First-principles data

polar Pca2₁ phase of HfO2 with 6.25 cat.% Sc and 6.25 cat.% Nb, unstressed, disorder represented by a single Hf28Sc2Nb2O64 quasirandom cell by HSE06 (remark: not checked against measurements) => average high-frequency dielectric constant ε∞ 4.51